| formula | system | functional | remark | ²H QCC (C_Q) [MHz] | asymmetry parameter η of the electric field gradient tensor |
|---|---|---|---|---|---|
| low-density a-InGaZnO4 (ρ = 5.24 g/cm³) | H atom (of a hydroxyl; nearest O at 0.978 and 1.82 Å; its O has Zn at 1.97 Å (which has 5 O), In at 2.14 Å (6 O)) at interstitial H (charge -1; as a hydroxyl; nearest metals Zn at 2.5 Å, In at 2.7 Å, In at 2.9 Å, Zn at 3.0 Å and In at 3.4 Å) | HSE06 on r2SCAN geometries | such values missed their lab check, which had only other elements; a learned potential made the glass; the structure isn't a minimum in HSE06; it may ionize in a larger cell; metals trap two of the electrons, and in HSE06 such forms are almost never as stable as charge +1 | 0.254 | 0.08 |
| a-In2O3 | H atom (neighbours In at 1.78 Å (which has 3 O), In at 2.10 Å (4 O); nearest O at 2.60 and 2.68 Å) at an O vacancy holding two H (charge 0; as two H on metals; the missing O was bonded to 4 In; nearest metals In at 2.0 Å, In at 2.1 Å, In at 2.9 Å, In at 3.2 Å and In at 3.6 Å) | LAK on r2SCAN geometries | such values missed their lab check, which had only other elements; a learned potential made the glass; the structure isn't a minimum in HSE06 | 0.061 | 0.21 |
| amorphous Ga-Zn oxide (Ga:Zn = 5:1) | H atom (of a hydroxyl; nearest O at 0.969 and 2.30 Å; its O has Zn at 1.95 Å (which has 5 O), Ga at 1.96 Å (5 O)) at interstitial H (charge -1; as a hydroxyl; nearest metals Zn at 2.4 Å, Ga at 2.4 Å, Ga at 2.9 Å, Ga at 3.1 Å and Ga at 3.6 Å) | r2SCAN | such values missed their lab check, which had only other elements; a learned potential made the glass; metals trap two of the electrons, and in HSE06 such forms are almost never as stable as charge +1; includes a lasting rearrangement of the glass | 0.286 | 0.09 |
| In-Ga-Zn oxide (amorphous, 1:3:6 metal atomic ratio) | H atom (of a hydroxyl; nearest O at 0.994 and 1.78 Å; its O has Zn at 1.94 Å (which has 3 O), Zn at 2.01 Å (4 O), Zn at 2.15 Å (4 O)) at interstitial H (charge +1; as a hydroxyl; nearest metals Zn at 2.4 Å, Zn at 2.5 Å, Zn at 2.5 Å, Zn at 2.6 Å and Ga at 2.8 Å) | HSE06 on r2SCAN geometries | such values missed their lab check, which had only other elements; a learned potential made the glass | 0.211 | 0.04 |
| amorphous In-Ga-Zn oxide (In:Ga:Zn = 2:2:1) | H atom (neighbours Ga at 1.82 Å (which has 4 O), In at 1.86 Å (5 O); nearest O at 2.20 and 2.41 Å) at interstitial H (charge -1; as H on metal; nearest metals Ga at 1.8 Å, In at 1.9 Å, Ga at 2.8 Å, In at 3.1 Å and In at 3.3 Å) | LAK on r2SCAN geometries | such values missed their lab check, which had only other elements; a learned potential made the glass; usually not the lowest form at this charge | 0.044 | 0.50 |
| In-Ga-Zn oxide (amorphous, 1:2:1 metal atomic ratio) | H atom (neighbours Ga at 1.61 Å (which has 4 O); nearest O at 2.64 and 2.81 Å) at an O vacancy holding one H (charge +1; as H on metal; the missing O was bonded to 3 Ga; nearest metals Ga at 1.9 Å, Ga at 2.3 Å, Ga at 2.3 Å, Zn at 2.5 Å and Ga at 3.4 Å) | LAK on r2SCAN geometries | such values missed their lab check, which had only other elements; a learned potential made the glass | 0.068 | 0.18 |
| amorphous indium-gallium oxide (1:1 In:Ga) | H atom (neighbours Ga at 1.71 Å (which has 4 O), In at 1.98 Å (5 O); nearest O at 2.35 and 2.47 Å) at interstitial H (charge -1; as H on metal; nearest metals Ga at 1.7 Å, In at 2.0 Å, Ga at 3.3 Å, In at 3.3 Å and In at 3.4 Å) | LAK on r2SCAN geometries | such values missed their lab check, which had only other elements; a learned potential made the glass; usually not the lowest form at this charge | 0.071 | 0.12 |
| amorphous indium-zinc oxide (1:3 In:Zn) | H atom (neighbours Zn at 1.60 Å (which has 3 O), Zn at 1.82 Å (4 O); nearest O at 2.67 and 2.81 Å) at an O vacancy holding one H (charge +1; as H on metal; the missing O was bonded to 2 In and 2 Zn; nearest metals Zn at 1.8 Å, Zn at 2.3 Å, In at 2.5 Å, In at 2.6 Å and Zn at 2.8 Å) | r2SCAN | such values missed their lab check, which had only other elements; a learned potential made the glass | 0.045 | 0.77 |
| In-Ga-Zn oxide (amorphous, 1:3:2 metal atomic ratio) | H atom (neighbours Ga at 1.58 Å (which has 3 O); nearest O at 2.54 and 2.62 Å) at interstitial H (charge -1; as H on metal; nearest metals Ga at 1.6 Å, Ga at 2.5 Å, Zn at 2.8 Å, Zn at 2.9 Å and Zn at 3.4 Å) | LAK on r2SCAN geometries | such values missed their lab check, which had only other elements; a learned potential made the glass; usually not the lowest form at this charge; includes a lasting rearrangement of the glass | 0.071 | 0.09 |